Within GFN1-xTB (tight binding), cubic boron arsenide (biaxially strained by -1.2% in the (111) plane) is found to have a harmonic mean of the directional hole effective masses of 0.204 mₑ, a strain-induced change in total energy of 4.852 meV/atom and a mean in-plane stress (negative in compression) of -5.082 GPa. Within PBEsol, zinc-blende aluminium phosphide [F-43m] (external pressure of 4.5 GPa) is found to have a compression modulus of 105 GPa. In the lab, AlP (F-43m) at ambient pressure shows a bulk modulus of 95 GPa. antifluorite lithium telluride (+2.4% uniaxial strain parallel to [111]) was studied in HSE06, where its calculated minimum vertical band gap equals 3.812 eV. 6H-silicon carbide [P63mc] (initial space group P63mc) was studied in LDA (VWN) (remark: doubtful: it includes the strain energy of another functional's geometry), where its energy difference ΔE with respect to the zincblende phase equals -1.04 meV/atom. Within SevenNet-l3i5 (machine-learned potential), Ru2RhPt intermetallic [I4/mmm] is found to have a stiffness matrix element C44 of 118.5 GPa, a Poisson's ratio ν_H in the Hill approximation of 0.354, a polycrystalline longitudinal elastic wave velocity v_l of 5.284 km/s, an aggregate shear-wave velocity V_S of 2.510 km/s and a Debye temperature derived from elastic moduli of 345.0 K. Within LDA, NiTiGe half-Heusler is found to have a stiffness matrix element C44 of 105.0 GPa, a Poisson's ratio ν_H in the Hill approximation of 0.267, a polycrystalline longitudinal elastic wave velocity v_l of 6.550 km/s, an aggregate shear-wave velocity V_S of 3.692 km/s and a Debye temperature derived from elastic moduli of 505.6 K. Within PBE, Na8SO3 [Pm-3m] (remark: doubtful) is found to have a harmonic mean of the directional hole effective masses of 5.239 mₑ. Within PBEsol, B2 PdCu (remark: doubtful) is found to have a density of states within about 0.2 eV of the Fermi energy of 0.705 states/eV per atom.